We ran ωB97M-V/C-PCM//B3LYP-D4 on the aqueous-phase hydrolysis of the Si-N linkage by water in the Si(NH2)3-NHBH2 cluster representing SiBN (3 further explicit waters, in pure water, an alternative to the lowest path found, associative path) (remark: this method missed its lab check; ωB97M-V's Si-N barriers are far below those from measured etch rates) and found that its ΔG‡ at 25 °C (maximum rise in G from the reactants or any prior minimum) is 107.8 kJ mol⁻¹.
We ran ωB97M-V/SMD//B3LYP-D4 on the aqueous cleavage of the Ti-N bond of Ti(NH2)3-NHTi(NH2)3 (a cluster model of a nitrogen-rich nitride of Ti) by HF with H3O⁺ (3 further explicit waters, etchant at 1 mol/L, its parts already together, a path on which the metal first binds the new group) (remark: this method missed its lab check; the vibrations don't confirm a saddle; a lower path may exist; the metal has fewer neighbors than in many solids, so may react far more easily than its film; the metal may hold too few waters; ωB97M-V's barriers on metals are below measured ones; forms with a further bridge, which can be much lower, were left out) and found that its ΔG‡ at 25 °C (maximum rise in G from the reactants or any prior minimum) is 124.9 kJ mol⁻¹ and its base-10 logarithm of the per-bond Eyring rate in s⁻¹ at 25 °C and a pre-associated etchant concentration of 1 mol L⁻¹ is -9.1.
When Si–O bond cleavage in the low-k organosilicate cluster model Si(OSiH3)2(CH3)–OSiH3 by OH⁻ with N(CH3)4⁺ in aqueous solution (3 further explicit waters, etchant at 1 mol/L, its parts already together, associative path) is calculated with LC-ωPBE-D3(BJ)/SMD//B3LYP-D4 (remark: this method missed its lab check), the ΔG‡ at 25 °C (maximum rise in G from the reactants or any prior minimum) is 58.6 kJ mol⁻¹ and the base-10 logarithm of the per-bond Eyring rate in s⁻¹ at 25 °C and a pre-associated etchant concentration of 1 mol L⁻¹ is 2.5.
When the splitting of the silicon model compound Si(SiH3)(OH)2-SiH3 at the Si-Si bond by NH3 in water (3 further explicit waters, etchant at 1 mol/L, associative path) is calculated with ωB97M-V/C-PCM//B3LYP-D4 (remark: this method missed its lab check), the ΔG‡ at 25 °C (maximum rise in G from the reactants or any prior minimum) is 93.5 kJ mol⁻¹ and the log10 of the Eyring rate constant per bond (s⁻¹) at 25 °C and 1 M etchant is -3.6.
When OH⁻-induced Si–O bond scission in Si(CH3)(OH)2–OSi(OH)3 (low-k OSG cluster model) in aqueous solution (3 further explicit waters, etchant at 1 mol/L, associative path) is calculated with PBE0-D3(BJ)/SMD//B3LYP-D4 (remark: this method missed its lab check), the ΔG‡ at 25 °C (maximum rise in G from the reactants or any prior minimum) is 65.5 kJ mol⁻¹ and the log10 of the Eyring rate constant per bond (s⁻¹) at 25 °C and 1 M etchant is 1.3.
When the attack of aqueous OH⁻ on the SiGeSn cluster model Si(SiH3)(SnH3)(OH)-SiH3 with cleavage of the Si–Si bond (3 further explicit waters, etchant at 1 mol/L, associative path) is calculated with ωB97M-V/SMD//B3LYP-D4 (remark: this method missed its lab check), the ΔG‡ at 25 °C (maximum rise in G from the reactants or any prior minimum) is 49.2 kJ mol⁻¹, the log10 of the Eyring rate constant per bond (s⁻¹) at 25 °C and 1 M etchant is 4.2 and the base-10 logarithm of the second-order rate constant per bond in L/(mol·s) from the Eyring equation at 25 °C and infinite dilution is 7.3.
When neutral Si–N hydrolysis of Si(NH2)F2-N(SiH3)2 (Si3N4 cluster model) in water (3 further explicit waters, in pure water, associative path) is calculated with r²SCAN-D4/SMD//B3LYP-D4 (remark: this method missed its lab check; probably overstates the barrier, as another protonated group would leave first; ωB97M-V's Si-N barriers are far below those from measured etch rates), the ΔG‡ at 25 °C (maximum rise in G from the reactants or any prior minimum) is 35.0 kJ mol⁻¹ and the log10(k_Eyring/s⁻¹) per bond at 25 °C in pure water is 6.7.
We ran PBE0-D3(BJ)/SMD//B3LYP-D4 on the aqueous cleavage of the Ge-O bond of Ge(OH)3-OSiH3 (a cluster model of SiGe's oxide) by water (3 further explicit waters, in pure water, an alternative to the lowest path found, associative path) (remark: this method missed its lab check) and found that its ΔG‡ at 25 °C (maximum rise in G from the reactants or any prior minimum) is 51.3 kJ mol⁻¹.
When the aqueous cleavage of the B-F bond of [B(OH)F2-F]⁻ by OH⁻ (3 further explicit waters, etchant at 1 mol/L, dissociative path) is calculated with ωB97M-V/SMD//B3LYP-D4 (remark: this method missed its lab check; continuum solvation is poor at so high a charge), the ΔG‡ at 25 °C (maximum rise in G from the reactants or any prior minimum) is 83.4 kJ mol⁻¹, the log10 of the Eyring rate constant per bond (s⁻¹) at 25 °C and 1 M etchant is -1.8 and the base-10 logarithm of the second-order rate constant per bond in L/(mol·s) from the Eyring equation at 25 °C and infinite dilution is -1.8.
We ran ωB97M-V/C-PCM//B3LYP-D4 on the breaking of the Ge-O bond in a cluster model of GeO2, GeCl(OH)2-OGeH3, on reaction with HCl in the aqueous phase (3 further explicit waters, etchant at 1 mol/L, its parts already together, associative path) (remark: this method missed its lab check) and found that its ΔG‡ at 25 °C (maximum rise in G from the reactants or any prior minimum) is 29.1 kJ mol⁻¹ and its base-10 logarithm of the per-bond Eyring rate in s⁻¹ at 25 °C and a pre-associated etchant concentration of 1 mol L⁻¹ is 7.7.
We ran r²SCAN-D4/SMD//B3LYP-D4 on Si-H bond cleavage in Si(GeH3)2(SiH3)-H (SiGe cluster model) by aqueous HF2⁻ (3 further explicit waters, etchant at 1 mol/L, associative path) (remark: this method missed its lab check) and found that its ΔG‡ at 25 °C (maximum rise in G from the reactants or any prior minimum) is 77.7 kJ mol⁻¹ and its log10 of the Eyring rate constant per bond (s⁻¹) at 25 °C and 1 M etchant is -0.8.
When hydrolytic Si–Cl scission in SiCl3-Cl by H3O⁺ under acidic aqueous conditions (3 further explicit waters, etchant at 1 mol/L, an alternative to the lowest path found, associative path) is calculated with DLPNO-CCSD(T)/CBS//B3LYP-D4 plus ωB97M-V/SMD solvation (remark: this method missed its lab check; probably too high, as the hydronium must stay beside the bond), the ΔG‡ at 25 °C (maximum rise in G from the reactants or any prior minimum) is 95.5 kJ mol⁻¹.
When the aqueous cleavage of the Si-N bond of Si(NH2)2F-NHSiH3 (a cluster model of silicon nitride) by NH2OH (by its O) (3 further explicit waters, etchant at 1 mol/L, associative path) is calculated with LC-ωPBE-D3(BJ)/SMD//B3LYP-D4 (remark: this method missed its lab check; probably overstates the barrier, as another protonated group would leave first; ωB97M-V's Si-N barriers are far below those from measured etch rates), the ΔG‡ at 25 °C (maximum rise in G from the reactants or any prior minimum) is 57.7 kJ mol⁻¹ and the log10 of the Eyring rate constant per bond (s⁻¹) at 25 °C and 1 M etchant is 2.7.
We ran r²SCAN-D4/SMD//B3LYP-D4 on the Ge-H oxidation step for SiGe in aqueous PAA (peracetic acid) modeled with the GeH(SiH3)2-H cluster (3 further explicit waters, etchant at 1 mol/L, one-step oxidation) (remark: this method missed its lab check; B3LYP-D4 and ωB97M-V disagree, so the saddle may be misplaced; ωB97M-V's barriers for Ge and SiGe are far above those from measured etch rates) and found that its ΔG‡ at 25 °C (maximum rise in G from the reactants or any prior minimum) is 69.3 kJ mol⁻¹ and its log10 of the Eyring rate constant per bond (s⁻¹) at 25 °C and 1 M etchant is 0.6.
When the aqueous cleavage of the Si-O bond of SiF2-O in the ring SiF2O(SiH2O)3 (a cluster model of SiO2) by F⁻ (3 further explicit waters, etchant at 1 mol/L, associative path) is calculated with ωB97M-V/C-PCM//B3LYP-D4 (remark: this method missed its lab check), the ΔG‡ at 25 °C (maximum rise in G from the reactants or any prior minimum) is 54.6 kJ mol⁻¹ and the log10 of the Eyring rate constant per bond (s⁻¹) at 25 °C and 1 M etchant is 3.2.
We ran LC-ωPBE-D3(BJ)/SMD//B3LYP-D4 on the aqueous oxidation of the Si-Si bond of Si(SiH3)(OH)2-SiH3 (a cluster model of silicon) by HO2⁻ (3 further explicit waters, etchant at 1 mol/L, multistep oxidation) (remark: this method missed its lab check) and found that its ΔG‡ at 25 °C (maximum rise in G from the reactants or any prior minimum) is 45.5 kJ mol⁻¹ and its log10 of the Eyring rate constant per bond (s⁻¹) at 25 °C and 1 M etchant is 4.8.